## Si(100)-(2×1), with one F on each dimer atom, etch step (*Si)2(*SiF)SiF + F(g) → (*Si)2SiF2 + *SiF• (F• breaking the Si-Si dimer bond), 1.18 nm² cell
rev-vdW-DF2//r²SCAN+rVV10 results
remark: not checked against measurements
reaction energy from the separated reactants to the product: -4.14 eV

## Ni(CH3NC(CH3)NCH2)(Me-amd) adsorbed on Al-terminated Ni2Al3(10-11), Me-amd: N,N'-dimethylacetamidinate
rev-vdW-DF2 results
remark: this method missed its lab check
energy of formation from Ni(s), CH4(g), NH3(g) and H2(g): 4.78 eV

## zero-bias junction of FE Hf0.5Zr0.5O2(001) (Pca2_1) with Ti-terminated TiN(111) on both sides, 8 cation planes thick, ordered alloy, rock-salt TiN strained to fit the film, abrupt single-domain model, polarization counted from cubic fluorite, with 1/2 O removed for each outermost cation at its top interface
PBEsol on r²SCAN+rVV10 geometries results
remark: not checked against measurements; such voltages were far off in lab checks, mostly with the wrong sign
top-minus-bottom electron barrier asymmetry at D = 0, expressed as a voltage: 0.08 V

## amorphous SiO2 with a surface OH density of 4.1 nm⁻², band of the O-H stretch of OH bonded to Si (2 modes per cell) at the reacting site before the step O-H* + SiMe3(NEt2) → O-SiMe2(NEt2)* + CH4, cell area 1.5 nm²
r²SCAN+rVV10 results
remark: not checked against measurements; one small patch, and a learned potential made the glass
IR intensity per cell with the field normal to the surface: 65 km/mol